Simulation summary

Task: estimate the GGA-PBEsol result for ordered Ca0.5Sr0.5S0.5Te0.5 in R3m.
Answer: elastic-constant Debye temperature TD 284.7 K

Task: estimate the rMS-RPBEl result for CCdCr2 in R3m (remark: doubtful).
Answer: E_form 0.15 eV/atom